r²SCAN+rVV10 predicts that Cu2O(111) from a bare start, with 2.4 O per nm² substituted, each by 2 Cl (1.24 nm² surface cell) (remark: a rebuilt layer, which a real surface needn't reach; from a provisional projection) has a mean ICOHP of the intact back bonds to Cu, O before the modification (surface Cu bonded to 1 Cl of the added atoms) of -1.31 eV and a mean ICOHP of the intact back bonds to Cu, O after the modification (surface Cu bonded to 1 Cl of the added atoms) of -1.16 eV.